| Compound | Case | Theory | Remark | Harmonic frequency ω [cm⁻¹] |
|---|---|---|---|---|
| α-cristobalite SiO2(101) with 4.9 single silanols per nm² | band of the C-C stretch of CH2 bonded to C and Si (mixed with the C-C stretch of CH3 bonded to C; one mode per cell) at the reacting site after the step O-H* + Si(nPr)(OMe)3 → O-Si(nPr)(OMe)2* + MeOH, 1.6 nm² cell | r2SCAN+rVV10 | such values missed their lab check in r2SCAN+rVV10; the product may have lower forms | 891 |